| crystal | space group | case | method | calculated E_g (direct) [eV] | experimental value |
|---|---|---|---|---|---|
| InAlN2 | P3m1 | at 20 GPa | HSE06@PBE | 2.381 | Al0.5In0.5N (alloy, wurtzite, P63mc): optical gap = 2.56 eV (film, sputtered on sapphire, degenerate n-type 10^20-10^21 cm-3, Burstein-Moss shifted) |